First-principles data

substrate-free HfO<sub>2</sub> film 5 cation layers thick, cut parallel to the (100) plane of the cubic Fm-3m crystal, clean surface, symmetry-constrained
functional: one-shot HSE06 on r²SCAN+rVV10 orbitals and geometries
remark: not checked against measurements
energy of the crystal that it was cut from relative to the bulk monoclinic (P21/c) phase: 238.1 meV per cation

isolated slab with 12 metal-atom layers built from bulk ferroelectric Pca21 ZrO<sub>2</sub> in the (001) orientation, bare slab, polar direction along c, face labels follow the polarization of the bulk-truncated structure
functional: r²SCAN+rVV10
remark: not checked against measurements
energy of the crystal that it was cut from relative to the bulk monoclinic (P21/c) phase: 34.8 meV per cation

unsupported 4-cation-layer Hf<sub>0.5</sub>Zr<sub>0.5</sub>O<sub>2</sub> (001) slab cleaved from the tetragonal P42/nmc phase, indexed on a 3.6 × 3.6 × 5.2 Å cell, Hf and Zr in alternate planes, in-plane lattice relaxed, with areas as cut, bare
functional: r²SCAN on r²SCAN+rVV10 geometries
remark: not checked against measurements
energy of the crystal that it was cut from relative to the bulk monoclinic (P21/c) phase: 113.7 meV per cation